Simulation summary

clean amorphous HfO2, reaction Ru(PhEt)(Et-chd) → Ru(PhEt)* + Et-chd (Ru(PhEt)(Et-chd) = (1-ethyl-1,4-cyclohexadiene)(ethylbenzene)ruthenium), surface cell area 1.19 nm², p = 10 Pa
functional: transition-state theory on optB88-vdW//r2SCAN+rVV10
remark: not checked against measurements; one patch of a glass that a learned potential made
activation energy from the local Arrhenius slope for gaseous product desorption at 250 °C: 0.98 eV
log10(k_des/s⁻¹) of the gaseous product at 250 °C: 7.4

clean TiN (100) facet, reaction AlH3(NMe3) → AlH3* + NMe3* (AlH3(NMe3) = trihydrido(trimethylamine)aluminium) at a full inhibitor layer of butanethiol (bound by BuSH → C4H9S* + ½ H2; 5.6 per nm²), surface cell area 1.78 nm², p = 10 Pa
functional: transition-state theory on r2SCAN+rVV10
remark: not checked against measurements; from a constrained structure, not a true saddle; the inhibitors move aside, over an unknown barrier; the reference layer relaxed to a lower form; with estimated vibrations
base-10 logarithm of the Arrhenius A factor for reaction from the adsorbed precursor state in s⁻¹ at 250 °C: 12.5
log10 of the surface reaction rate constant relative to the adsorbed state, k in s⁻¹, T = 250 °C: -30.6

alpha-cristobalite SiO2(101) with 4.9 surface Si-H sites/nm², reaction Si-H* + Hf(NEtMe)4 → Si-NEtMe* + HfH(NEtMe)3 (Hf(NEtMe)4 = tetrakis(ethylmethylamido)hafnium), 1.63 nm² supercell
functional: ωB97M-V//r2SCAN+rVV10
remark: r2SCAN+rVV10 missed its lab check on barriers; an unconfirmed saddle
activation energy from the adsorbed state: 0.41 eV
ETS − E(separated reactants): -0.38 eV